- tetragonal VNb2CN2 (I4/mmm): r²SCAN DOS within ~0.2 eV of E_F 0.486 states/eV per atom, unscreened plasma energy averaged over polarisation directions 6.967 eV, unscreened plasma energy in the basal plane 8.438 eV, Drude ħω_p (c-axis component) 1.789 eV, product of resistivity and electron mean free path, averaged over directions 6.885 10⁻¹⁶ Ω m², basal-plane ρλ 4.711 10⁻¹⁶ Ω m²
- WHfSi (I4mm): AM05 DOS within ~0.2 eV of E_F 0.450 states/eV per atom, average v_F 4.347 10⁵ m/s
- tetragonal TiTaCu2 (P4/mmm), in the TiTaRu2 lattice: GGA-PBEsol DOS within ~0.2 eV of E_F 1.093 states/eV per atom, average v_F 1.945 10⁵ m/s, spin polarization ratio near the Fermi energy -3.31 %, largest local spin magnetic moment μ_spin 0.231 μ_B, unscreened plasma energy averaged over polarisation directions 3.749 eV, unscreened plasma energy in the basal plane 3.892 eV
- tetragonal ZrRuNiSi2 (I-4m2): GGA-PBEsol DOS within ~0.2 eV of E_F 0.475 states/eV per atom, shear modulus (VRH average) 98.80 GPa, Young's modulus (Voigt–Reuss–Hill average) 254.0 GPa, elastic modulus C11 298.7 GPa, elastic modulus C12 147.1 GPa, elastic modulus C13 136.9 GPa
- B1 TiC, under uniaxial strain of -1.5% in the [111] direction, other dimensions fixed: GGA-PBE DOS within ~0.2 eV of E_F 0.150 states/eV per atom, unscreened plasma energy averaged over polarisation directions 3.612 eV, unscreened plasma energy in the basal plane 3.529 eV, Drude ħω_p (c-axis component) 3.772 eV, product of resistivity and electron mean free path, averaged over directions 23.50 10⁻¹⁶ Ω m², basal-plane ρλ 25.10 10⁻¹⁶ Ω m²
- trigonal LaAl2Ge2 (P-3m1): r²SCAN DOS within ~0.2 eV of E_F 0.345 states/eV per atom, unscreened plasma energy averaged over polarisation directions 4.380 eV, unscreened plasma energy in the basal plane 5.198 eV, Drude ħω_p (c-axis component) 1.878 eV, product of resistivity and electron mean free path, averaged over directions 18.53 10⁻¹⁶ Ω m², basal-plane ρλ 13.47 10⁻¹⁶ Ω m²
- AlB2-type TaB2 (P6/mmm): r²SCAN DOS within ~0.2 eV of E_F 0.333 states/eV per atom, average v_F 8.983 10⁵ m/s, unscreened plasma energy averaged over polarisation directions 9.348 eV, unscreened plasma energy in the basal plane 9.262 eV, Drude ħω_p (c-axis component) 9.518 eV, product of resistivity and electron mean free path, averaged over directions 5.743 10⁻¹⁶ Ω m²
- MAX-phase Ti2GaC, in the Ti2AlC lattice: DFT-LDA DOS within ~0.2 eV of E_F 0.340 states/eV per atom
- tetragonal YNi2P2 (I4/mmm): DFT-LDA DOS within ~0.2 eV of E_F 0.299 states/eV per atom
- tetragonal LaNi2Si2 (I4/mmm), in the LaNi2P2 lattice: GGA-PBEsol DOS within ~0.2 eV of E_F 0.767 states/eV per atom
- hcp Lu: DFT-LDA DOS within ~0.2 eV of E_F 1.589 states/eV per atom, average v_F 3.368 10⁵ m/s, unscreened plasma energy averaged over polarisation directions 4.439 eV, unscreened plasma energy in the basal plane 3.782 eV, Drude ħω_p (c-axis component) 5.524 eV, product of resistivity and electron mean free path, averaged over directions 9.329 10⁻¹⁶ Ω m²
- Ag (Fm-3m), -3% biaxial strain in the (001) plane, other dimensions held: WC DOS within ~0.2 eV of E_F 0.247 states/eV per atom, average v_F 14.80 10⁵ m/s, unscreened plasma energy averaged over polarisation directions 9.524 eV, unscreened plasma energy in the basal plane 9.521 eV, Drude ħω_p (c-axis component) 9.528 eV, product of resistivity and electron mean free path, averaged over directions 8.164 10⁻¹⁶ Ω m²; vs experimental value: unstrained Ag (Fm-3m): plasma energy = 8.88 eV (Drude fit to reflectance), plasma energy = 9.2 eV (Drude fit with constant interband permittivity), plasma energy = 9.01 eV
- AlB2-type YB2, at p = 6 GPa: GGA-PBE DOS within ~0.2 eV of E_F 0.321 states/eV per atom, average v_F 6.057 10⁵ m/s
- B2 CoGa: GGA-PBEsol DOS within ~0.2 eV of E_F 0.589 states/eV per atom, average v_F 2.765 10⁵ m/s, shear modulus (VRH average) 75.70 GPa, Young's modulus (Voigt–Reuss–Hill average) 202.1 GPa, elastic modulus C11 252.2 GPa, elastic modulus C12 180.2 GPa
- orthorhombic TaWAl6 (Cmmm): PW91 DOS within ~0.2 eV of E_F 0.366 states/eV per atom
- cubic Rb (Im-3m), biaxially strained by -0.8% in the (001) plane: DFT-LDA DOS within ~0.2 eV of E_F 0.892 states/eV per atom, average v_F 7.046 10⁵ m/s